{"compound": "monoclinic C4H8N2OS", "space_group": "P2_1/c", "method": "r2SCAN+rVV10", "elastic tensor component C44 [GPa]": 4.0, "elastic tensor component C55 [GPa]": 6.2, "elastic tensor component C66 [GPa]": 11.6, "elastic tensor component C15 [GPa]": -0.1, "elastic tensor component C25 [GPa]": 3.2, "elastic tensor component C35 [GPa]": -4.7}
{"compound": "rhombohedral Zr2Te3", "space_group": "R-3c", "method": "r2SCAN+rVV10", "closest Zr–Te contact distance [angstrom]": 2.90}
{"compound": "trigonal RbLiPbCl6", "space_group": "P312", "method": "HSE06", "computed electronic band gap [eV]": 2.91}
{"compound": "bonattite (CuSO4·3H2O)", "method": "r2SCAN", "B_0 [GPa]": 45}
{"compound": "tetragonal SrLa2Ni2", "space_group": "P4/mbm", "method": "r2SCAN", "reflectance at a wavelength of 450 nm [%]": 54, "reflectance at a wavelength of 550 nm [%]": 57, "reflectance at a wavelength of 633 nm [%]": 57, "reflectance at a wavelength of 650 nm [%]": 58}
{"compound": "triclinic C26H22N4O6", "space_group": "P-1", "method": "HSE06", "computed E_g (direct) [eV]": 2.67, "computed electronic band gap E_g with SOC included [eV]": 2.67}
{"compound": "thortveitite-type copper pyroarsenate", "method": "r2SCAN shifted to the HSE06 gap", "optical absorption edge at 1 μm⁻¹ (direct transitions only) [eV]": 4.25, "computed optical absorption onset relative to E_g [eV]": 0.09, "optical absorption edge at 10 μm⁻¹ (direct transitions only) [eV]": 4.31, "direct absorption coefficient at 589 nm [per μm]": 0.00, "ideal PCE at 0.5 μm absorber thickness (direct transitions only) [%]": 0.0}
{"compound": "La2AuAl6Si4", "space_group": "R-3m", "method": "r2SCAN", "average net Bader charge per La atom [e]": 1.44, "average net Bader charge per Au atom [e]": -3.94, "average net Bader charge per Al atom [e]": 1.82, "average net Bader charge per Si atom [e]": -2.46}
{"compound": "triclinic C6H14ClEuN10O7", "space_group": "P-1", "method": "r2SCAN+rVV10", "average net Bader charge per Eu atom [e]": 2.24, "average net Bader charge per C atom [e]": 1.25, "average net Bader charge per O atom [e]": -1.27, "average net Bader charge per N atom [e]": -0.62, "average net Bader charge per H atom [e]": 0.44, "average net Bader charge per Cl atom [e]": -0.75}
{"compound": "monoclinic RbTl2UBr8", "space_group": "P2/m", "method": "r2SCAN+rVV10 shifted to the HSE06 gap", "computed optical absorption onset relative to E_g [eV]": 0.04, "optical absorption edge at 10 μm⁻¹ (direct transitions only) [eV]": 3.03, "direct absorption coefficient at 589 nm [per μm]": 5.5, "ideal PCE at 0.5 μm absorber thickness (direct transitions only) [%]": 28.9}
{"compound": "rhombohedral YInSe2", "space_group": "R-3m", "method": "r2SCAN+rVV10", "closest Y–Se contact distance [angstrom]": 2.87, "closest In–Se contact distance [angstrom]": 3.25}
{"compound": "rhombohedral Cr3TaS8", "space_group": "R-3m", "method": "r2SCAN", "log-log slope of magnetic moment versus volume": 0.60, "K [GPa]": 51.0}
{"compound": "tetragonal YTiIr2Ga", "space_group": "I-4m2", "method": "r2SCAN", "EFG tensor eigenvalue V_zz for Ga [×10²¹ V/m²]": 1.37, "gallium electric field gradient (EFG) asymmetry parameter": 0.00, "absolute value of the nuclear quadrupole coupling constant of gallium [MHz]": 5.67, "maximum gallium nuclear quadrupole resonance (NQR) frequency [MHz]": 2.84}
{"compound": "orthorhombic tellurium trioxide", "space_group": "Pnma", "method": "r2SCAN", "elastic tensor component C44 [GPa]": 69.7, "elastic tensor component C55 [GPa]": 246, "elastic tensor component C66 [GPa]": 57.6}
{"compound": "monoclinic C4H16Cd2O15S", "space_group": "C2/c", "method": "r2SCAN+rVV10", "hull distance [meV/atom]": 72, "cohesive energy [eV/atom]": 4.14, "volumetric mass density [g/cm³]": 2.63}
{"compound": "tetragonal AlMoO(PO4)2", "space_group": "P4/ncc", "method": "r2SCAN+U", "elastic tensor component C11 [GPa]": 104, "elastic tensor component C12 [GPa]": 11.5, "elastic tensor component C13 [GPa]": 4.8, "elastic tensor component C33 [GPa]": 59.0, "elastic tensor component C44 [GPa]": 18.1, "elastic tensor component C66 [GPa]": 88.3}